At the r2SCAN+rVV10 level, the reaction SnH4(g) + H* → SnH3* + H2(g) (exchange with a surface group; the two bonds swap partners) at a surface Ge atom on H-covered Ge(110) (1.36 nm² cell) shows a d(Sn–Ge) at the TS (bond formed) of 3.54 Å, a d(H–H) at the TS (bond formed) of 0.87 Å, a R(Sn-H) in the transition-state geometry, bond broken of 2.11 Å, a R(Ge-H) in the transition-state geometry, bond broken of 1.98 Å and a lower limit of the transition-state imaginary frequency of 544 cm-1.
According to r2SCAN+rVV10, the reaction SnH4(g) → SnH3* + H* (dissociative adsorption; SnH3 goes to the Ge atom and H to the Si atom) at the two atoms of one dimer (bare Si and bare Ge) on clean Si(001)-2×1 (2.36 nm² cell) has a d(Sn–Ge) at the TS (bond formed) of 3.18 Å, a d(H–Si) at the TS (bond formed) of 1.60 Å, a R(Sn-H) in the transition-state geometry, bond broken of 1.98 Å and a lower limit of the transition-state imaginary frequency of 52 cm-1.